At the r²SCAN+rVV10 level, I4/mcm Ba3TiS5(001) on I4/mmm SnF4(001) shows an ideal work of separation of 1.30 J m-2, a minimum atom–atom distance between film and substrate of 2.49 angstrom and an interface dipole Δ of -1.96 eV.

At the r²SCAN+rVV10 level, rhombohedral Bi(0001) on a trigonal PtS₂(0001) substrate (remark: this method failed a lab check: work of separation) shows an ideal work of separation of 0.37 J m-2.

At the r²SCAN+rVV10 level, orthorhombic BaPd(010) on a C15 NdPt₂(110) substrate shows an ideal work of separation of 1.85 J m-2, a minimum atom–atom distance between film and substrate of 2.70 angstrom and a contact potential across the interface of -1.41 eV.

According to r²SCAN+rVV10, monoclinic HfTe₃(001) on a D03 LaMg₃(100) substrate has an ideal work of separation of 1.50 J m-2, a minimum atom–atom distance between film and substrate of 2.79 angstrom and a contact potential across the interface of 1.74 eV.

According to r²SCAN+rVV10, the Cu₃Au(111)–δ-MoN-structured MoN(101̄0) interface has an ideal work of separation of 2.19 J m-2, an effective work of adhesion min(W_sep, 2γ_metal) of 2.19 J m-2, a Young–Dupré contact angle of 70 ° and a vertical distance across the interface of 1.82 angstrom.

At the r²SCAN+rVV10 level, tetragonal MgSiAs₂(001) on a monoclinic AlNbO₄(001) substrate shows an ideal work of separation of 0.56 J m-2, a minimum atom–atom distance between film and substrate of 2.02 angstrom and an interface dipole Δ of 0.29 eV.

According to r²SCAN+rVV10, tetragonal BaTe₂(112) on a rhombohedral BaTiO₃(112̄0) substrate has an ideal work of separation of 0.97 J m-2, a minimum atom–atom distance between film and substrate of 2.49 angstrom and an interface dipole Δ of 0.03 eV.

At the r²SCAN+rVV10 level, fcc Au(111) on a hexagonal Ho(0001) substrate shows an ideal work of separation of 3.88 J m-2, a minimum atom–atom distance between film and substrate of 2.83 angstrom and a contact potential across the interface of 1.82 eV.

At the r²SCAN+rVV10 level, MAX-phase Ti₂AlN(101̄0) on a tetragonal Sn(101) substrate shows an ideal work of separation of 1.72 J m-2, a minimum atom–atom distance between film and substrate of 2.71 angstrom and a contact potential across the interface of -0.05 eV.

At the r²SCAN+rVV10 level, the Cu(111)–scheelite-structured SrMoO₄(112) interface (remark: this method failed a lab check: a work of adhesion's change between two substrates) shows an ideal work of separation of 0.72 J m-2, an effective work of adhesion min(W_sep, 2γ_metal) of 0.72 J m-2 and a Young–Dupré contact angle of 128 °.

At the r²SCAN+rVV10 level, Fm-3m Cu(100) on P2/c ZnWO4(110) (remark: this method failed a lab check: work of separation) shows an ideal work of separation of 1.14 J m-2.

At the r²SCAN+rVV10 level, P21/c Pb2O3(100) on P31c Si3N4(10-10) shows an ideal work of separation of 2.32 J m-2, a minimum atom–atom distance between film and substrate of 1.63 angstrom and an interface dipole Δ of -1.62 eV.

At the r²SCAN+rVV10 level, TiN(001) on SiC(11−20) (4H structure) (remark: this method failed its lab check) shows an ideal work of separation of 1.99 J m-2, an effective work of adhesion min(W_sep, 2γ_metal) of 1.99 J m-2 and a Young–Dupré contact angle of 83 °.

According to r²SCAN+rVV10, Pbam PbZrO3(011) on Pna21 BeSiN2(100) has an ideal work of separation of 2.05 J m-2, a minimum atom–atom distance between film and substrate of 1.64 angstrom and an interface dipole Δ of -0.95 eV.

According to r²SCAN+rVV10, Pnma SrY2O4(001) on Pmn21 Cu2HgSiSe4(110) has an ideal work of separation of 0.67 J m-2, a minimum atom–atom distance between film and substrate of 1.86 angstrom and an interface dipole Δ of -0.78 eV.

According to r²SCAN+rVV10, the Zn(0001)–C40-structured VSi₂(112̄1) interface has an ideal work of separation of 1.82 J m-2, an effective work of adhesion min(W_sep, 2γ_metal) of 1.15 J m-2, a Young–Dupré contact angle of 0 ° and a vertical distance across the interface of 1.93 angstrom.

At the r²SCAN+rVV10 level, cubic TiRu(100) on a tetragonal PbF₄(001) substrate (remark: this method failed a lab check: work of separation) shows an ideal work of separation of 7.85 J m-2.

At the r²SCAN+rVV10 level, the Ir(111)–rhombohedral MoB2-structured MoB₂(011̄2) interface shows an ideal work of separation of 4.06 J m-2, an effective work of adhesion min(W_sep, 2γ_metal) of 4.06 J m-2, a Young–Dupré contact angle of 67 ° and a vertical distance across the interface of 1.88 angstrom.

At the r²SCAN+rVV10 level, Fm-3m CaF2(111) on Fm-3m Mg2Si(111) shows an ideal work of separation of 0.50 J m-2, a minimum atom–atom distance between film and substrate of 2.04 angstrom and an interface dipole Δ of -0.88 eV.

According to r²SCAN+rVV10, trigonal CaSb₂O₆(101̄1) on a hexagonal ZnO(101̄0) substrate has an ideal work of separation of 1.24 J m-2, a minimum atom–atom distance between film and substrate of 1.97 angstrom and an interface dipole Δ of 0.47 eV.

According to r²SCAN+rVV10, orthorhombic Bi₂TeO₅(100) on a tetragonal SnF₄(001) substrate has an ideal work of separation of 0.25 J m-2, a minimum atom–atom distance between film and substrate of 2.98 angstrom and an interface dipole Δ of -1.55 eV.

At the r²SCAN+rVV10 level, orthorhombic Pd₃Te₂(110) on a hexagonal Sc₅Si₃(0001) substrate shows an ideal work of separation of 3.31 J m-2, a minimum atom–atom distance between film and substrate of 2.41 angstrom and a contact potential across the interface of 2.49 eV.

At the r²SCAN+rVV10 level, orthorhombic Sc₂Se₃(001) on a cubic GaSb(110) substrate shows an ideal work of separation of 0.35 J m-2, a minimum atom–atom distance between film and substrate of 2.58 angstrom and an interface dipole Δ of -0.31 eV.

At the r²SCAN+rVV10 level, the ScPSe₄ homobilayer (remark: this method failed a lab check: work of separation) shows a W_sep of 0.249 J m-2.